Calculations on amorphous Si71Y20La9 oxynitride with 32% N with r2SCAN+rVV10 (remark: a learned potential made the glass) yield a harmonic heat capacity (500 K) of 0.703 J/(g K) and a harmonic heat capacity (600 K) of 0.744 J/(g K).